Simulation summary

According to DFT-PBEsol, a (010)-oriented Na6CdGe2 surface (C2/m) (slab thickness = 7.8 Å) has a WF of 3.09 eV.